Q: What does GGA-PBEsol give for an isolated Ru adatom at the A-type step (square microfacet) of Zn(0001) (remark: the same calculation in r2SCAN+rVV10 missed its lab check on barriers; the adatom is metastable, as it's lower once it enters or rearranges the surface; the adatom is partly embedded, or the surface buckles under it; probably depends on the cell's size)?
A: The diffusion barrier for hopping along the lower step edge is 0.647 eV.

Q: What does r2SCAN+rVV10 give for an isolated Mo adatom at the A-type step (square microfacet) of Zr(0001) (remark: this method missed its lab check on barriers; the slab's magnetism may be an artefact)?
A: The diffusion barrier for hopping along the lower step edge is 0.967 eV, the E$_a$ for step descent by hopping (initial state at the upper step edge) is 0.046 eV and the exchange barrier for interlayer transport down the step, measured from the upper-edge site is 0.046 eV.

Q: What does RPBE give for a single Fe adatom at a close-packed step of V(110) (remark: the same calculation in r2SCAN+rVV10 missed its lab check on barriers; the adatom is metastable, as it's lower once it enters or rearranges the surface; functionals disagree on its spin)?
A: The diffusion barrier for hopping along the lower step edge is 0.270 eV, the E$_a$ for step descent by hopping (initial state at the upper step edge) is 1.162 eV and the exchange barrier for interlayer transport down the step, measured from the upper-edge site is 0.200 eV.

Task: estimate the r2SCAN+rVV10 result for an adsorbed Au monomer at a type-B step (triangular microfacet) on Ti(0001) (remark: this method missed its lab check on barriers).
Answer: diffusion barrier for hopping along the lower step edge 0.316 eV, E$_a$ for step descent by hopping (initial state at the upper step edge) 0.609 eV and exchange barrier for interlayer transport down the step, measured from the upper-edge site 0.288 eV